Within HSE06 hybrid DFT, stannite Cu2HgSe4Sn (+3% shear deformation between [001] and [110]) is found to have a theoretical smallest valence-to-conduction band gap at the same k-point of 0.281 eV. When unstrained Cu2HgSe4Sn (tetragonal, I-42m) is measured, the band gap is 0.17 eV.
Within HSE06 hybrid DFT, monoclinic ordered Ga0.5Al0.5Sb [P21/m] is found to have a theoretical smallest valence-to-conduction band gap at the same k-point of 0.738 eV.
Within DD-r2SCANH, tetragonal BLiN2Na2 [I4/mmm] is found to have a theoretical smallest valence-to-conduction band gap at the same k-point of 3.808 eV.
Within WC, TaPtIn [F-43m] is found to have a theoretical smallest valence-to-conduction band gap at the same k-point of 0.989 eV.
Within HSE06 hybrid DFT, hexagonal KNaS (potassium sodium sulfide) [P63/mmc] is found to have a theoretical smallest valence-to-conduction band gap at the same k-point of 3.284 eV.
Within PBEsol+SOC, orthorhombic ordered Sc0.75Al0.25N [Cmmm] is found to have a theoretical smallest valence-to-conduction band gap at the same k-point of 0.194 eV.
tetragonal Ba2Ca2OP2 [I4/mmm] (fixed Ba2Ca2As2O cell) was studied in DD-r2SCANH, where its theoretical smallest valence-to-conduction band gap at the same k-point equals 1.676 eV.
trigonal Cd3PbS2Te2 [P3m1] was studied in HSE06 hybrid DFT, where its theoretical smallest valence-to-conduction band gap at the same k-point equals 1.128 eV and its direction-averaged hole mass mh (harmonic mean) equals 0.362 m_0.
rhombohedral Sc2SrSnO6 (scandium strontium tin oxide) [R3] was studied in DD-r2SCANH, where its theoretical smallest valence-to-conduction band gap at the same k-point equals 6.141 eV.
Within HSE06 hybrid DFT, triclinic As2BeP2Sn2Zn [P1] is found to have a theoretical smallest valence-to-conduction band gap at the same k-point of 1.539 eV.
orthorhombic ordered Sc0.5Al0.5N [Pmmn] (+3% uniaxial deformation along [100], cell otherwise fixed) was studied in DD-RSH-CAM, where its theoretical smallest valence-to-conduction band gap at the same k-point equals 2.430 eV.
triclinic Br2ClGa [P1] was studied in r2SCAN+D3(BJ), where its theoretical smallest valence-to-conduction band gap at the same k-point equals 3.163 eV.